Calculated properties

rev-vdW-DF2//r2SCAN+rVV10 predicts that tricarbonyl(cycloheptatriene)molybdenum adsorbed on a full inhibitor layer of acetylacetone (enol) (bound by Hacac → C5H7O2* + ½ H2; 2.7 per nm²), less one molecule per cell, on pristine W(110) (surface cell area 1.48 nm²) (remark: not checked against measurements) has a molecular adsorption energy (negative if bound) of -3.54 eV. r2SCAN+rVV10 gives dimethylbis(methylcyclopentadienyl)hafnium adsorbed on a full inhibitor layer of acetic acid (bound by AcOH + OH* → C2H3O2* + H2O; 3.4 per nm²), less one molecule per cell, on amorphous SiO2 with 4.1 OH per nm² (1.45 nm² cell) (remark: not checked against measurements; one patch of a glass that a learned potential made; the slab has a lower form) a molecular adsorption energy (negative if bound) of -0.80 eV. r2SCAN+rVV10 predicts that HfI4 adsorbed on a full inhibitor layer of acetylacetone (enol) (bound by Hacac → C5H7O2* + ½ H2; 2.5 per nm²), less one molecule per cell, on pristine Ru(0001) (surface cell area 1.57 nm²) (remark: not checked against measurements) has a molecular adsorption energy (negative if bound) of -2.04 eV. HSE06-D3(BJ)//r2SCAN+rVV10 gives (cyclopentadienyl)tris(dimethylamido)hafnium adsorbed on a full inhibitor layer of butanoic acid (bound by nPrCOOH + OH* → C4H7O2* + H2O; 5.0 per nm²), less one molecule per cell, on amorphous HfO2 with 6.7 OH per nm² (1.19 nm² cell) (remark: not checked against measurements; one patch of a glass that a learned potential made) a molecular adsorption energy (negative if bound) of -0.97 eV. r2SCAN+rVV10 gives HfCl4 adsorbed on a full inhibitor layer of benzoic acid (bound by PhCOOH + NH2* → C7H5O2* + NH3; 4.3 per nm²), less one molecule per cell, on NH2/NH-terminated amorphous Si3N4 (4.3 NH2/nm², 4.3 NH/nm²) (surface cell area 1.16 nm²) (remark: not checked against measurements; one patch of a glass that a learned potential made; the slab has a lower form) a molecular adsorption energy (negative if bound) of -0.61 eV. optB88-vdW//r2SCAN+rVV10 gives bis(ethylbenzene)molybdenum adsorbed on pristine TiN(100) (surface cell area 1.16 nm²) (remark: not checked against measurements; a structure isn't fully relaxed) a molecular adsorption energy (negative if bound) of -1.31 eV. rev-vdW-DF2//r2SCAN+rVV10 gives HfCl4 adsorbed on a full inhibitor layer of ethanol (bound by EtOH + OH* → C2H5O* + H2O; 5.4 per nm²) on amorphous Al2O3 with 7.2 OH/nm² (surface cell area 1.11 nm²) (remark: not checked against measurements; one patch of a glass that a learned potential made; the slab has a lower form) a molecular adsorption energy (negative if bound) of -0.67 eV. rev-vdW-DF2//r2SCAN+rVV10 gives SiH2I2 adsorbed on a full inhibitor layer of aniline (bound by aniline → C6H6N* + ½ H2; 5.4 per nm²) on pristine Cu(111) (surface cell area 1.48 nm²) (remark: not checked against measurements) a molecular adsorption energy (negative if bound) of -0.30 eV.